AuTe2I in P21/c by r²SCAN+rVV10 -> volumetric mass density 7.25 g/cm^3, energy above the convex hull of competing phases 75 meV per atom, crystal binding energy relative to isolated atoms 2.62 eV/atom
K3FeO4 in I-42m by r²SCAN+U -> volumetric mass density 2.46 g/cm^3
BaPbTe2 in R-3m by r²SCAN+rVV10 -> volumetric mass density 6.44 g/cm^3, energy above the convex hull of competing phases 33 meV per atom, crystal binding energy relative to isolated atoms 3.85 eV/atom
Rb2Na2In2O3 in P-1 by optB86b-vdW -> volumetric mass density 3.99 g/cm^3, energy above the convex hull of competing phases 56 meV per atom
LuYV2O8 in I-4m2 by r²SCAN -> volumetric mass density 5.25 g/cm^3, crystal binding energy relative to isolated atoms 6.65 eV/atom
RbSnBr3 in Pna21 by r²SCAN+rVV10 -> volumetric mass density 4.10 g/cm^3, energy above the convex hull of competing phases 23 meV per atom, crystal binding energy relative to isolated atoms 3.06 eV/atom
Li2Mg3F8 in C2/m by r²SCAN -> volumetric mass density 2.97 g/cm^3, crystal binding energy relative to isolated atoms 4.77 eV/atom
BaThB2C2 in C2/m by r²SCAN -> volumetric mass density 6.31 g/cm^3, crystal binding energy relative to isolated atoms 6.23 eV/atom, D(EF) 0.349 per eV per atom
LaNiAs in P-6m2 by GGA-PBE -> volumetric mass density 7.26 g/cm^3, energy above the convex hull of competing phases 12 meV per atom, crystal binding energy relative to isolated atoms 5.05 eV/atom, D(EF) 0.48 per eV per atom
Zr2TlP in R-3m by r²SCAN+rVV10 -> volumetric mass density 8.13 g/cm^3, energy above the convex hull of competing phases 36 meV per atom, crystal binding energy relative to isolated atoms 5.38 eV/atom, D(EF) 0.35 per eV per atom
Rh4Ga3Ge in Im-3m by r²SCAN -> volumetric mass density 10.49 g/cm^3, energy above the convex hull of competing phases 88 meV per atom, crystal binding energy relative to isolated atoms 4.87 eV/atom, D(EF) 0.75 per eV per atom
MgAl2Se2S2 in R-3m by r²SCAN+rVV10 -> volumetric mass density 3.62 g/cm^3, crystal binding energy relative to isolated atoms 4.15 eV/atom